{"formula": "CaHf4(PO4)6", "sg": "R-3", "xc": "r2SCAN meta-GGA", "modulus of rigidity (G) [GPa]": 48.0, "Young's modulus (Y) [GPa]": 122, "Poisson's coefficient ν": 0.27, "calculated density [g/cc]": 4.35, "incompressibility K [GPa]": 90.3, "universal anisotropy index A^U": 0.80}
{"formula": "AgIn2SbTe2", "sg": "Cmc21", "xc": "r²SCAN+rVV10", "formation enthalpy [eV atom⁻¹]": -0.21}